DFT results

Q: What does rev-vdW-DF2 give for trigonal Br2 Cl4 Hf3 in P3m1, No. 156 ((0001) biaxial strain, ε = -2.25%)?
A: The volume is 21.4 Å³/atom.

Task: estimate the TASK result for rhombohedral Cd1 La1 P1 Se1 in R-3m, No. 166.
Answer: hole effective mass m_h* harmonically averaged over directions 0.966 m_e

Task: estimate the PET-OMAD-S (machine-learned potential) result for orthorhombic Ca2 Te3 Zn1 in Immm, No. 71.
Answer: bulk modulus B_0 45 GPa

Task: estimate the LDA result for ilmenite-type ZnTiO3 in R-3 (+0.5% uniaxial strain along [0001]).
Answer: hole effective mass m_h* harmonically averaged over directions 1.407 m_e